Computed values

| compound | case | theory | remark | result |
|---|---|---|---|---|
| OH-terminated amorphous HfO2 (6.7 OH nm⁻²) | trimethylgallium adsorbed on a full inhibitor layer of butanethiol (bound by BuSH + OH* → C4H9S* + H2O; 3.3 per nm²), less one molecule per cell,, in-plane cell area 1.19 nm² | ωB97M-V//r²SCAN+rVV10 | not checked against measurements; one patch of a glass that a learned potential made | molecular adsorption energy (negative if bound) -1.04 eV |
| bare TiN(100) | reaction [C6H9]* + RuO4 → [C6H9]O2RuO2* at a full inhibitor layer of 1-hexyne (bound by BuCCH → C6H9* + ½ H2; 5.6 per nm²), 1.78 nm² cell | optB88-vdW//r²SCAN+rVV10 | not checked against measurements; other bonds change too | reaction energy (from the separated reactants to the adsorbed products) -5.36 eV |
| hydroxylated α-cristobalite SiO2(101) (4.9 single silanols/nm²) | (cyclopentadienyl)tris(dimethylamido)hafnium adsorbed, in-plane cell area 1.63 nm² | r²SCAN+rVV10 | - | change in the cell's dipole moment on adsorption (positive if its positive end points outward) 0.82 e Å; zero-point correction to the adsorption energy 0.05 eV; harmonic entropy of adsorption (250 °C, 1 bar) -227 J/(mol K) |
| bare W(110) | reaction [C6H6N]* + HfCp2Cl2 → Cl* + [C6H6N]Hf(C5H5)2Cl* (HfCp2Cl2 = dichlorobis(cyclopentadienyl)hafnium) at a full inhibitor layer of aniline (bound by aniline → C6H6N* + ½ H2; 2.7 per nm²), less one molecule per cell,, 1.48 nm² cell, gas at 10 Pa | transition-state theory on rev-vdW-DF2//r²SCAN+rVV10 | not checked against measurements; from a constrained structure, not a true saddle; the product can fall back, so it assumes a further step that takes 1 s; with estimated vibrations | log10 of the net rate per site in s⁻¹, ignoring competing reactions (150 °C) -7.0; log10 of the net rate per site in s⁻¹, ignoring competing reactions (250 °C) -6.0; log10 of the net rate per site in s⁻¹, ignoring competing reactions (350 °C) -7.3 |
| Mo native oxide, modeled as a-MoO3 with 4.1 OH/nm² | reaction O-H* + MoO2Cl2 → O-MoO2Cl* + HCl at a full inhibitor layer of bis(dimethylamino)dimethylsilane (bound by SiMe2(NMe2)2 + H* → SiC4H12N* + C2H7N; 2.0 per nm²), in-plane cell area 1.46 nm² | rev-vdW-DF2//r²SCAN+rVV10 | not checked against measurements; from a constrained structure, not a true saddle; one patch of a glass that a learned potential made | transition-state energy (relative to the separated reactants) 0.17 eV; activation barrier (from the adsorbed state) 0.79 eV; shift of the transition-state energy by the inhibitor (inhibited less uninhibited surface, each at its best site) 0.01 eV |
| β-Si3N4(0001) with Si-H and NH surface densities of 6.0 and 6.0 nm⁻² | reaction MoF6 → MoF5* + F* (opening one of the surface's Si-N bonds), 1.50 nm² surface unit cell, gas-phase pressure of 10 Pa | transition-state theory on HSE06-D3(BJ)//r²SCAN+rVV10 | r2SCAN+rVV10 missed its lab check on sticking probabilities; includes a rearrangement of the surface; the adsorbed molecule has a nearly broken bond; the path was followed in a higher electronic state; with estimated vibrations | log10 of the rate constant of the reaction from the adsorbed state in s⁻¹ (250 °C) -28.6 |
| (0001) facet of hexagonal La2O3 bearing 10.0 hydroxyl (OH) groups per square nanometer | reaction O-H* + HfCl4 → O-HfCl3* + HCl at a full inhibitor layer of aniline (bound by aniline + OH* → C6H6N* + H2O; 3.3 per nm²), 1.20 nm² surface unit cell, gas-phase pressure of 10 Pa | transition-state theory on ωB97M-V//r²SCAN+rVV10 | not checked against measurements; from a constrained structure, not a true saddle; the slab has a lower form; the surface has many forms, and lower ones may exist; with estimated vibrations | log10 of the rate constant of the reaction from the adsorbed state in s⁻¹ (250 °C) 0.3 |
| pristine Ru(0001) | trihydrido(trimethylamine)aluminium adsorbed on a full inhibitor layer of butanethiol (bound by BuSH → C4H9S* + ½ H2; 5.7 per nm²), in-plane cell area 1.57 nm² | transition-state theory on optB88-vdW//r²SCAN+rVV10 | not checked against measurements; with estimated vibrations | log10 of the rate constant of molecular desorption in s⁻¹ (150 °C) 12.6 |
| pristine Cu(111) | reaction Ru(dmpd)2 → C14H21Ru* + H* (by C-H scission; Ru(dmpd)2 = bis(2,4-dimethylpentadienyl)ruthenium) at a full inhibitor layer of aniline (bound by aniline → C6H6N* + ½ H2; 5.4 per nm²), less one molecule per cell,, in-plane cell area 1.48 nm² | r²SCAN+rVV10 | - | Bader charge of the reacting Cu atom at the transition state 0.04 e; Bader charge of the reacting C atom at the transition state -0.09 e; Bader charge of the reacting H atom at the transition state -0.15 e |
| bare C54-TiSi2(001) | reaction C5H7O2* + H2 → Hacac + H* at a full inhibitor layer of acetylacetone (enol) (bound by Hacac → C5H7O2* + H*; 2.6 per nm²), 1.57 nm² cell | optB88-vdW//r²SCAN+rVV10 | r2SCAN+rVV10 missed its lab check on layers' densities and losses; from a constrained structure, not a true saddle; the slab has a lower form | activation barrier (from the adsorbed state) 1.10 eV; transition-state energy (relative to the separated reactants) 1.01 eV |
| Si0.5Ge0.5(100)-(2×1), with one Cl on each dimer atom | reaction Cl* + SiH3Cl → H* + SiH2Cl2, 1.22 nm² cell | r²SCAN+rVV10 | one random arrangement of the alloy | Si-Cl distance at the transition state (a bond that the reaction forms) 2.49 Å; H-Si distance at the transition state (a bond that the reaction forms) 1.63 Å; Cl-Si distance at the transition state (a bond that the reaction breaks) 2.32 Å; Si-H distance at the transition state (a bond that the reaction breaks) 1.70 Å; lower bound on the transition state's imaginary frequency 249 cm-1; zero-point correction to the transition-state energy (relative to the separated reactants) 0.01 eV |